Computed values

ZnTe; DFT (PBEsol) (remark: doubtful); static dielectric constant: 11 [expt.: static permittivity = 10]
portlandite (CaH2O2), under biaxial strain of +3% in the (0001) plane; PBE+D3(BJ); static dielectric constant: 10
Cs2S (space group Fm-3m, #225); DFT (LDA); static dielectric constant: 7
wurtzite MgTe (space group P63mc), at 6 GPa; DFT (PBE); static dielectric constant: 7 [expt.: MgTe (β, wurtzite, P63mc) at ambient pressure: static permittivity = 6.1]
BeS2 (space group Cccm, #66), under biaxial strain of +1.5% in the (001) plane; DFT (PBEsol) (remark: doubtful); static dielectric constant: 9
HfO2 (space group P-3m1, #164); PBE+D3(BJ); static dielectric constant: 18 [expt.: HfO2 (phase not stated): static permittivity = 24]
YSi2TaO8 (space group I-4m2, #119); DFT (PBEsol); static dielectric constant: 13
LuKS2 (space group R-3m, #166); DFT (PBEsol); static dielectric constant: 12
alpha-AlLiO2 (space group R-3m, #166); DFT (PBE); static dielectric constant: 12
NaGe2N3 (space group Cmc2_1, #36), [010] axis strained uniaxially by -2.25%; DFT (PBE); static dielectric constant: 10
Y2Mg3As4 (space group P-43m, #215), under biaxial strain of +1.5% in the (001) plane; DFT (PBE); static dielectric constant: 12
spinel Y2CdS4 (space group Fd-3m), +1% biaxial strain in the (001) plane; DFT (r2SCAN); static dielectric constant: 13
ordered Mg0.25Zn0.75O (space group P3m1, #156), -3% axial strain along [0001] at fixed cross-section; DFT (PBEsol) (remark: doubtful); static dielectric constant: 8
oldhamite (CaS); revPBE+D3(BJ); static dielectric constant: 11 [expt.: static permittivity = 9.3]
MgO (space group Fm-3m); DFT (PBE); static dielectric constant: 11 [expt.: static permittivity = 9.65 (periclase, at 1 MHz)]
beta-SiC, ε_biax = +1% in the (001) plane, all other strains zero; DFT (PBE); static dielectric constant: 10 [expt.: unstrained SiC (3C, F-43m): static permittivity = 9.7 (300 K)]